compound, space group, functional, remark, net magnetic moment μ [μB per atom]
lanthanum dicarbide (LaC2), Pa-3, GGA-PBE, -, 0.00
PbIr2Se4, C2/m, r2SCAN+rVV10, -, 0.00
Li3Fe4S7, R3, r²SCAN, -, 0.00
Mn2ZrSn, Fm-3m, r2SCAN+rVV10, -, 1.51
Rb2LiMoF6, Fm-3m, r2SCAN+U, the magnetic order is undecided, 0.00
KMn2CuSb2, I41md, r²SCAN, -, 0.00
LuZn2GaO5, P6_3/mmc, r²SCAN, -, 0.00
La4310 (La4Ni3O10), Cmce, r²SCAN, the magnetic order is undecided, 0.24
CoNiP, Pnma, r²SCAN, -, 0.00
K2AgBS3, P-1, r2SCAN+rVV10, -, 0.00
rock-salt vanadium monohydride, Fm-3m, GGA-PBE, -, 0.00
CsNp2O7, P4mm, r²SCAN, -, 0.00
cubic perovskite RbVF3, -, HSE, -, 0.00
Nb3Ni, Pm-3n, GGA-PBE, -, 0.00
Hf2Mn3Al, P6_3/mmc, r²SCAN, -, 0.00
ZnAl3ZrN5, P3m1, r²SCAN, -, 0.00